Simulation summary

- amorphous SiO2 with 4.1 OH per nm², reaction O-H* + Ru(EtCp)2 → O-Ru(EtCp)* + EtCpH (Ru(EtCp)2 = bis(ethylcyclopentadienyl)ruthenium) at a full inhibitor layer of trimethoxy(propyl)silane (bound by Si(nPr)(OMe)3 + H* → SiC5H13O2* + CH4O; 2.8 per nm²), less one molecule per cell,, 1.45 nm² cell, gas at 10 Pa: transition-state theory on r2SCAN+rVV10 (remark: not checked against measurements; one patch of a glass that a learned potential made; the slab has a lower form; with estimated vibrations) log10 A (s⁻¹) for desorption of the gaseous product at 250 °C 20.5